Computed values

[DD-r2SCANH] ordered In₀.₅Al₀.₅N (Pmn2₁, No. 31), +1.6% uniaxial strain along [010], other dimensions held: calculated direct band gap = 2.397 eV; vs measured: In0.5Al0.5N (alloy, wurtzite, P63mc): optical gap 2.56 eV (film, sputtered on sapphire, degenerate n-type 10^20-10^21 cm-3, Burstein-Moss shifted)